Calculated properties

Calculations on the reaction Hf(OtBu)4 → C16H35HfO4* + H* (by C-H scission; Hf(OtBu)4 = tetrakis(tert-butoxo)hafnium) at a full inhibitor layer of pyridine (bound by pyridine → C5H4N* + ½ H2; 4.7 per nm²) on clean Cu(111) surface (supercell area of 1.48 nm²) with r2SCAN+rVV10 (remark: the inhibitors move aside, over an unknown barrier) yield a q_Bader of the reacting Cu atom at the transition state of 0.19 e, a q_Bader of the reacting C atom at the transition state of -0.18 e and a q_Bader of the reacting H atom at the transition state of -0.13 e.

Calculations on the reaction Hf(NMe2)4 → Hf(NMe2)3* + NMe2* (Hf(NMe2)4 = tetrakis(dimethylamido)hafnium) at a full inhibitor layer of ethanol (bound by EtOH + OH* → C2H5O* + H2O; 5.6 per nm²), less one molecule per cell, on Cu2O(100) with 5.6 bridging OH per nm² (a model of copper's native oxide) (1.43 nm² cell) with r2SCAN+rVV10 (remark: an unconfirmed saddle) yield a q_Bader of the reacting Cu atom at the transition state of 0.68 e, a q_Bader of the reacting O atom at the transition state of -1.26 e, a q_Bader of the reacting Hf atom at the transition state of 2.46 e and a q_Bader of the reacting N atom at the transition state of -1.22 e.